compound & space group & functional & E_form [eV atom⁻¹] \\
\hline
Hf3Zr2S3Se7 & P3m1 & rVV10 & -1.41 \\